First-principles data

Compound & System & Method & Remark & Result \\
\hline
Ti_Al substitutional defect at the coincidence-site interface of Al3Sc(111) and TiN(111), the latter N-terminated & Γ = 1/0.87 atoms/nm², 1:4 interface supercell, twisted by 0°, TiN lattice strained -3.4% and -3.4% & RPBE & not checked against measurements; an idealized interface, with no sites tried inside the TiN & segregation energy from a substitutional site in bulk Al3Sc (negative if bound) (most stable site) -1.56 eV \\
nickel atom in place of scandium at the Σ5 [001](310) symmetric tilt grain boundary in L12 Al3Sc & Sc substitutional site, 1.9 Å off the boundary plane, 1 solute/1.06 nm² & r2SCAN & not checked against measurements & segregation energy from a substitutional site in bulk Al3Sc (negative if bound) -0.44 eV \\
Ti substituting for Al at the coincidence interface of Al3Sc(111) with two sheets of graphene & substitution on the most compressed Al site at one solute atom per 0.87 nm², 3:16 surface-cell supercell, twisted 30°, graphene strained by 1.8% and 1.8% & r²SCAN+rVV10 & not checked against measurements; an idealized interface, with no sites tried inside the graphene & segregation energy from a substitutional site in bulk Al3Sc (negative if bound) 0.02 eV \\
Ti on the Al site at the coincidence interface between Al3Sc(111) and Ta-terminated TaN(0001) in the WC structure & Γ = 1/0.87 atoms/nm², 1:4 interface supercell, twisted by 0°, TaN lattice strained -1.6% and -1.6% & r2SCAN & not checked against measurements; an idealized interface, with no sites tried inside the TaN & segregation energy from a substitutional site in bulk Al3Sc (negative if bound) (most stable site) 0.08 eV \\